When Al7InP2As6 [R3m] is calculated with r2SCAN, the cell parameter a is 4.016 Å and the unit-cell parameter c is 78.78 Å.
We ran r2SCAN+rVV10 on NiCoMn2Ba2P4 [C222] and found that its formation energy per atom is -0.88 eV/atom.
When a Cl-on-Te substitution (site 6 of 8) in cadmium zinc telluride Cd3Zn5Te8 [Cm] (substitution level 1/24) is calculated with PBEsol (remark: doubtful), the energy of substitution is 0.17 eV.
We ran LDA on a neutral O interstitial in WC-type ZrSe [P-6m2] (54-atom cell) and found that its DOS within ~0.4 eV of E_F is 0.210 states/eV per atom.
We ran HISS on the (10-11) surface of CoCu [R-3m] (4.3 Å film) and found that its maximum local spin moment is 1.971 μ_B.
When a (001)-oriented surface of Ta-Pt compound TaPt8 [I4/mmm] (3.9 Å slab) is calculated with HISS, the DOS within ~0.2 eV of E_F is 0.452 states/eV per atom.
When a (100)-oriented surface of Rh-In-Sn compound Rh2In2Sn [P4/mbm] (10.6 Å slab) is calculated with optPBE-vdW, the WF is 4.56 eV.
We ran HSE06 on a Pd-on-Si substitution in C40 chromium disilicide [P6222] (substitution level 1/18) (remark: doubtful: it includes the strain energy of another functional's geometry) and found that its energy of substitution is 2.03 eV.